First-principles data

According to transition-state theory on rev-vdW-DF2//r2SCAN+rVV10, the reaction Hf(NEtMe)4 → HfC12H32N4(H)* (in which the surface's O-H bond parts, with what it took from the surface in brackets; Hf(NEtMe)4 = tetrakis(ethylmethylamido)hafnium) at a full inhibitor layer of aniline (bound by aniline + OH* → C6H6N* + H2O; 4.2 per nm²) on amorphous HfO<sub>2</sub> with 6.7 OH per 100 Å² of surface (10 Pa gas pressure, 1.19 nm² cell) (remark: not checked against measurements; a product has no bond to the surface, and might desorb; a surface atom is drawn up, over an unknown barrier; an unconfirmed saddle; crowded by its periodic images; one patch of a glass that a learned potential made; the product can fall back, so it assumes a further step that takes 1 s; with estimated vibrations) has a log10 of the net turnover frequency in s⁻¹ at 150 °C, neglecting competing reactions of -30.2, a log10 of the net turnover frequency in s⁻¹ at 250 °C, neglecting competing reactions of -28.0 and a log10 of the net turnover frequency in s⁻¹ at 350 °C, neglecting competing reactions of -26.4.